## 4H-SiC, (C$_{\mathrm{i}}$–O$_{\mathrm{i}}$) defect complex, overall spin moment 1 μB when the defect charge is -1, 0 μB when it is -2
r2SCAN results
remark: such values missed their lab check
emission FWHM at 0 K for hole capture in charge state -2: 0.34 eV